First-principles data

Task: estimate the PET-OMat-S (machine-learned potential) result for tetragonal Mg2Pt9Ru in P4/mmm, tetragonal.
Answer: mean atomic volume 15 Å^3/atom

Task: estimate the PBEsol result for NbAlMo6 in P4/mmm.
Answer: mean atomic volume 15 Å^3/atom

Q: What does PBEsol give for Ba2MnGa2O6 in R-3m?
A: The mean atomic volume is 14 Å^3/atom.

Task: estimate the MACE-MPA-0 (machine-learned potential) result for orthorhombic NiCu2 in Cmcm, orthorhombic.
Answer: mean atomic volume 12 Å^3/atom